scalar-relativistic PBE0 gives an isolated neutral Ne–Sc atom pair (lowest electronic state found, relative to the separated-atom limit) (remark: not checked against measurements) a potential energy of interaction with the atoms 1.5 Å apart of 5.620 eV, a potential energy of interaction with the atoms 1.6 Å apart of 3.603 eV, a potential energy of interaction with the atoms 1.8 Å apart of 1.562 eV, a potential energy of interaction with the atoms 2 Å apart of 0.789 eV, a potential energy of interaction with the atoms 2.2 Å apart of 0.474 eV and a potential energy of interaction with the atoms 2.4 Å apart of 0.303 eV.

scalar-relativistic ωB97M-V gives a homonuclear pair of neutral beryllium atoms in isolation (lowest electronic state found, relative to the separated-atom limit) (remark: not checked against measurements) a potential energy of interaction with the atoms 0.25 Å apart of 329.8 eV, a potential energy of interaction with the atoms 0.3 Å apart of 229.2 eV, a potential energy of interaction with the atoms 0.35 Å apart of 163.5 eV, a potential energy of interaction with the atoms 0.4 Å apart of 119.4 eV, a potential energy of interaction with the atoms 0.45 Å apart of 89.20 eV and a potential energy of interaction with the atoms 0.5 Å apart of 68.28 eV.

scalar-relativistic MP2 gives an isolated neutral Ne–Kr atom pair (lowest electronic state found, relative to the separated-atom limit) (remark: the same calculation in r2SCAN missed its lab check on noble gases' repulsion below 80 eV) a potential energy of interaction with the atoms 2.8 Å apart of 0.082 eV and a potential energy of interaction with the atoms 3 Å apart of 0.029 eV.

scalar-relativistic CCSD(T) predicts that an isolated neutral Zr–Te atom pair (lowest electronic state found, relative to the separated-atom limit) (remark: not checked against measurements) has a potential energy of interaction with the atoms 0.9 Å apart of 385.2 eV, a potential energy of interaction with the atoms 1 Å apart of 253.3 eV, a potential energy of interaction with the atoms 1.1 Å apart of 171.2 eV, a potential energy of interaction with the atoms 1.2 Å apart of 117.1 eV, a potential energy of interaction with the atoms 1.3 Å apart of 79.98 eV and a potential energy of interaction with the atoms 1.5 Å apart of 36.87 eV.

scalar-relativistic Hartree-Fock gives an isolated neutral H–Re atom pair (lowest electronic state found, relative to the separated-atom limit) (remark: not checked against measurements; lacks spin-orbit coupling, which matters here) a potential energy of interaction with the atoms 0.45 Å apart of 180.2 eV, a potential energy of interaction with the atoms 0.5 Å apart of 132.9 eV, a potential energy of interaction with the atoms 0.6 Å apart of 74.89 eV, a potential energy of interaction with the atoms 0.7 Å apart of 43.80 eV, a potential energy of interaction with the atoms 0.8 Å apart of 26.20 eV and a potential energy of interaction with the atoms 0.9 Å apart of 15.71 eV.

scalar-relativistic MP2 predicts that an isolated neutral Sc–I atom pair (lowest electronic state found, relative to the separated-atom limit) (remark: not checked against measurements) has a potential energy of interaction with the atoms 2.2 Å apart of -2.198 eV.

scalar-relativistic r2SCAN predicts that an isolated neutral Ga–Te atom pair (lowest electronic state found, relative to the separated-atom limit) (remark: not checked against measurements; the basis may hold a barely bound electron too tightly) has a potential energy of interaction with the atoms 0.4 Å apart of 4622.0 eV.

scalar-relativistic Hartree-Fock predicts that an isolated neutral Sn–Te atom pair (lowest electronic state found, relative to the separated-atom limit) (remark: not checked against measurements) has a potential energy of interaction with the atoms 1.4 Å apart of 56.42 eV, a potential energy of interaction with the atoms 1.5 Å apart of 37.76 eV, a potential energy of interaction with the atoms 1.6 Å apart of 25.03 eV, a potential energy of interaction with the atoms 1.8 Å apart of 10.00 eV, a potential energy of interaction with the atoms 2 Å apart of 2.710 eV and a potential energy of interaction with the atoms 2.2 Å apart of -0.566 eV.

scalar-relativistic CCSD(T) predicts that an isolated neutral P–Pb atom pair (lowest electronic state found, relative to the separated-atom limit) (remark: not checked against measurements) has a potential energy of interaction with the atoms 0.5 Å apart of 1796.5 eV, a potential energy of interaction with the atoms 0.6 Å apart of 1021.7 eV, a potential energy of interaction with the atoms 0.7 Å apart of 617.0 eV, a potential energy of interaction with the atoms 0.8 Å apart of 376.5 eV and a potential energy of interaction with the atoms 0.9 Å apart of 232.8 eV.

scalar-relativistic LDA gives an isolated neutral Ta–Re atom pair (lowest electronic state found, relative to the separated-atom limit) (remark: not checked against measurements; lacks spin-orbit coupling, which matters here) a potential energy of interaction with the atoms 1.8 Å apart of -5.455 eV and a potential energy of interaction with the atoms 2 Å apart of -7.014 eV.

scalar-relativistic ωB97M-V predicts that an isolated pair of neutral Li and Pb atoms (lowest electronic state found, relative to the separate atoms) (remark: not checked against measurements) has a potential energy of interaction with the atoms 0.125 Å apart of 10062.4 eV, a potential energy of interaction with the atoms 0.15 Å apart of 7138.0 eV, a potential energy of interaction with the atoms 0.2 Å apart of 3974.1 eV, a potential energy of interaction with the atoms 0.25 Å apart of 2465.9 eV, a potential energy of interaction with the atoms 0.3 Å apart of 1637.6 eV and a potential energy of interaction with the atoms 0.35 Å apart of 1127.7 eV.

scalar-relativistic Hartree-Fock predicts that an isolated neutral Co–Ni atom pair (lowest electronic state found, relative to the separated-atom limit) (remark: not checked against measurements) has a potential energy of interaction with the atoms 0.25 Å apart of 8061.4 eV, a potential energy of interaction with the atoms 0.3 Å apart of 5213.9 eV, a potential energy of interaction with the atoms 0.35 Å apart of 3558.2 eV, a potential energy of interaction with the atoms 0.4 Å apart of 2477.6 eV, a potential energy of interaction with the atoms 0.45 Å apart of 1692.1 eV and a potential energy of interaction with the atoms 0.5 Å apart of 1177.3 eV.

scalar-relativistic r2SCAN predicts that an isolated pair of neutral La and Os atoms (lowest electronic state found, relative to the separate atoms) (remark: not checked against measurements; r2SCAN's free La atom has a configuration that isn't the lowest in CCSD(T); lacks spin-orbit coupling, which matters here) has a potential energy of interaction with the atoms 1.1 Å apart of 191.5 eV, a potential energy of interaction with the atoms 1.2 Å apart of 116.1 eV, a potential energy of interaction with the atoms 1.3 Å apart of 69.17 eV, a potential energy of interaction with the atoms 1.4 Å apart of 39.77 eV, a potential energy of interaction with the atoms 1.5 Å apart of 21.25 eV and a potential energy of interaction with the atoms 1.6 Å apart of 9.639 eV.

scalar-relativistic r2SCAN predicts that an isolated pair of neutral He and Au atoms (lowest electronic state found, relative to the separate atoms) (remark: not checked against measurements) has a potential energy of interaction with the atoms 1.4 Å apart of 3.096 eV, a potential energy of interaction with the atoms 1.5 Å apart of 2.071 eV, a potential energy of interaction with the atoms 1.6 Å apart of 1.433 eV, a potential energy of interaction with the atoms 1.8 Å apart of 0.753 eV, a potential energy of interaction with the atoms 2 Å apart of 0.427 eV and a potential energy of interaction with the atoms 2.2 Å apart of 0.245 eV.

scalar-relativistic ωB97M-V gives an isolated neutral H–W atom pair (lowest electronic state found, relative to the separated-atom limit) (remark: not checked against measurements; lacks spin-orbit coupling, which matters here) a potential energy of interaction with the atoms 0.45 Å apart of 176.4 eV, a potential energy of interaction with the atoms 0.5 Å apart of 129.8 eV, a potential energy of interaction with the atoms 0.6 Å apart of 72.62 eV, a potential energy of interaction with the atoms 0.7 Å apart of 41.98 eV, a potential energy of interaction with the atoms 0.8 Å apart of 24.61 eV and a potential energy of interaction with the atoms 0.9 Å apart of 14.24 eV.

scalar-relativistic CCSD(T) predicts that an isolated neutral N–Ir atom pair (lowest electronic state found, relative to the separated-atom limit) (remark: not checked against measurements) has a potential energy of interaction with the atoms 0.6 Å apart of 445.0 eV and a potential energy of interaction with the atoms 0.7 Å apart of 244.6 eV.

scalar-relativistic MP2 gives an isolated neutral Rb–Ta atom pair (lowest electronic state found, relative to the separated-atom limit) (remark: not checked against measurements; lacks spin-orbit coupling, which matters here; less sure, as one determinant describes the pair poorly) a potential energy of interaction with the atoms 2 Å apart of 4.190 eV and a potential energy of interaction with the atoms 2.2 Å apart of 2.062 eV.

scalar-relativistic PBE0 predicts that an isolated pair of neutral Rb and Ag atoms (lowest electronic state found, relative to the separate atoms) (remark: not checked against measurements) has a potential energy of interaction with the atoms 2.2 Å apart of 0.653 eV, a potential energy of interaction with the atoms 2.4 Å apart of -0.397 eV and a potential energy of interaction with the atoms 2.6 Å apart of -0.962 eV.

scalar-relativistic LDA predicts that an isolated neutral Sc–Pt atom pair (lowest electronic state found, relative to the separated-atom limit) (remark: not checked against measurements; lacks spin-orbit coupling, which matters here) has a potential energy of interaction with the atoms 1.6 Å apart of 0.037 eV, a potential energy of interaction with the atoms 1.8 Å apart of -5.106 eV and a potential energy of interaction with the atoms 2 Å apart of -6.710 eV.

scalar-relativistic MP2 gives an isolated neutral Cl–Zn atom pair (lowest electronic state found, relative to the separated-atom limit) (remark: not checked against measurements) a potential energy of interaction with the atoms 1.8 Å apart of -1.218 eV and a potential energy of interaction with the atoms 2 Å apart of -2.181 eV.

scalar-relativistic PBE0 predicts that an isolated pair of neutral Nb and Hf atoms (lowest electronic state found, relative to the separate atoms) (remark: not checked against measurements) has a potential energy of interaction with the atoms 0.35 Å apart of 9910.4 eV, a potential energy of interaction with the atoms 0.4 Å apart of 6790.7 eV, a potential energy of interaction with the atoms 0.45 Å apart of 4767.4 eV, a potential energy of interaction with the atoms 0.5 Å apart of 3363.5 eV, a potential energy of interaction with the atoms 0.6 Å apart of 1754.7 eV and a potential energy of interaction with the atoms 0.7 Å apart of 992.4 eV.

scalar-relativistic CCSD(T) predicts that an isolated neutral Y–W atom pair (lowest electronic state found, relative to the separated-atom limit) (remark: not checked against measurements) has a potential energy of interaction with the atoms 0.6 Å apart of 1747.1 eV, a potential energy of interaction with the atoms 0.7 Å apart of 993.6 eV, a potential energy of interaction with the atoms 0.8 Å apart of 594.1 eV, a potential energy of interaction with the atoms 0.9 Å apart of 362.1 eV and a potential energy of interaction with the atoms 1 Å apart of 223.0 eV.

scalar-relativistic PBE0 gives an isolated neutral N–Zn atom pair (lowest electronic state found, relative to the separated-atom limit) (remark: not checked against measurements) a potential energy of interaction with the atoms 0.125 Å apart of 10065.7 eV, a potential energy of interaction with the atoms 0.15 Å apart of 7260.1 eV, a potential energy of interaction with the atoms 0.2 Å apart of 4110.6 eV, a potential energy of interaction with the atoms 0.25 Å apart of 2552.5 eV, a potential energy of interaction with the atoms 0.3 Å apart of 1707.5 eV and a potential energy of interaction with the atoms 0.35 Å apart of 1197.4 eV.

scalar-relativistic MP2 gives an isolated neutral Nb–Sb atom pair (lowest electronic state found, relative to the separated-atom limit) (remark: not checked against measurements) a potential energy of interaction with the atoms 1.6 Å apart of 20.67 eV, a potential energy of interaction with the atoms 1.8 Å apart of 7.377 eV, a potential energy of interaction with the atoms 2 Å apart of 0.825 eV, a potential energy of interaction with the atoms 2.2 Å apart of -1.963 eV and a potential energy of interaction with the atoms 2.4 Å apart of -2.746 eV.